monoclinic NaK$_{2}$H$_{3}$Cl$_{6}$ (space group C2/m, #12) / HSE / energy relative to the composition-weighted average of KHCl$_{2}$ and NaHCl$_{2}$ in their R$\bar{3}$m forms 3.291 meV/atom